DFT results

ZrNbZn6 (space group P4/mmm), Ag substituting for Zn (next to 4 Nb and 8 Zn), 1 in 24 by DFT-r2SCAN -> a-axis length 4.001 Å, unit-cell edge length c 7.881 Å, ⟨dNN⟩ (dopant site, 12-fold coordination) 2.807 Å, volume change per atom 0.973 %
Hf2ZrS4Se2 (space group Cm), ultrathin sheet, 2-layer by DFT (LDA) -> directionally averaged hole effective mass (harmonic mean) 0.190 m_0